Formula  Space group  Case  Functional  Remark  top zone-centre optical mode [cm^-1]
InAl4AsSb4  R3m  -  SOGGA  without LO-TO splitting  351
Pb3S5SeSn3  Cm, monoclinic  +1.5% (100) biaxial strain  PBEsol  without LO-TO splitting  224
Cd4SSe2Te  P3m1, trigonal  -  r2SCAN  without LO-TO splitting  272
AuRh2Ti3  P4/mmm, tetragonal  -  PBEsol  without LO-TO splitting  288